Calculated properties

| Formula | Symmetry | Theory | Remark | Enthalpy of formation [eV per atom] | experiment |
|---|---|---|---|---|---|
| B2 CoGa | Pm-3m | GGA-PBE | doubtful: it includes the strain energy of another functional's geometry | -0.18 | formation enthalpy = -71 kJ/mol (B2) |
| Ti2CuAl | No. 123 | GGA-PBEsol | - | -0.25 | - |
| Ta3VC4 | Cmmm | SevenNet-l3i5 (machine-learned potential) | - | -0.57 | - |
| W3Re | No. 131 | GGA-PBE | - | 0.12 | - |
| TaW3 | No. 123 | GGA-PBEsol | - | -0.09 | - |
| PdAgSn2 | No. 164 | r²SCAN | - | -0.21 | - |
| Ti4CN3 | No. 221 | PET-OMAD-S (machine-learned potential) | - | -1.74 | - |
| Sc3YN | No. 221 | r²SCAN | - | -0.57 | - |